Simulation summary

When ordered Cd0.25Hg0.75Sn0.5Si0.5P2 (C2) is calculated with SG4, the energy of mixing ΔE_mix (reference states: Hg2SnSiP4 and Cd2SnSiP4, both in space group Ama2) is -0.355 meV atom⁻¹.